DFT results

We ran r²SCAN+rVV10 on wurtzite GaN with 16.7% Gd on the cation sublattice ((0001) film, in-plane biaxial strain -2%, a single quasi-random Ga40Gd8N48 configuration, best (lowest) unconstrained path found for reversing P in 48 f.u.) (remark: not checked against measurements) and found that its barrier height for polarization switching is 96.9 meV per formula unit.
We ran r²SCAN+rVV10 on HfO2 in space group Pca2₁ (No. 29) (coherent (nucleation-free) switching with polar-spacer role reversal, (011) film, -2% biaxial strain) (remark: not checked against measurements) and found that its barrier height for polarization switching is 75.8 meV per formula unit, its half of the polarisation reversal 2P_s along the c-axis is 58.1 μC/cm² and its spontaneous polarization along the film normal is 41.8 μC/cm².
When wurtzite Ga0.75Sc0.25N with 2.08% La on the cation sublattice (zero external stress, single Ga35Sc12LaN48 SQS cell, concerted ferroelectric switching via layered hexagonal geometry) is calculated with r²SCAN+rVV10 (remark: not checked against measurements), the barrier height for polarization switching is 270.9 meV per formula unit, the end-point energy difference of the switching path (final minus initial) at fixed dopant arrangement is 7.5 meV per formula unit and the half of the polarisation reversal 2P_s along the c-axis is 120.0 μC/cm².
When polar orthorhombic (Pca21) HfO2 with Ce on 6.25% of the cation sites ((001) film at 0% biaxial strain, one quasi-random Hf30Ce2O64 cell, lowest unconstrained path found for polarization reversal in 32 formula units) is calculated with GGA-PBEsol (remark: not checked against measurements), the barrier height for polarization switching is 35.4 meV per formula unit.
When wurtzite AlN with Er on 41.7% of the cation sites (stress-free, one quasi-random Al28Er20N48 cell, lowest unconstrained path found for polarization reversal in 48 formula units) is calculated with GGA-PBEsol (remark: not checked against measurements), the barrier height for polarization switching is 42.1 meV per formula unit.
When polar orthorhombic ZrO2 (space group 29) with a cation-site Ti fraction of 6.25% (uniform cation-plane-crossing switching path through Pbcm (oxygen crosses), (001) film, ε_biax = +1%, one quasirandom Zr30Ti2O64 cell) is calculated with HSE06 on r²SCAN+rVV10 geometries (remark: not checked against measurements), the barrier height for polarization switching is 170.1 meV per formula unit.
We ran HSE06 on r²SCAN+rVV10 geometries on Pca2₁ ZrO2 with 6.25% Y on cation sites, compensated by vacancies on 1.56% of O sites (film orientation (001), biaxial strain 0%, one Zr30Y2O63 SQS, switching path: uniform, polar ↔ spacer layer swap) (remark: not checked against measurements) and found that its barrier height for polarization switching is 32.4 meV per formula unit.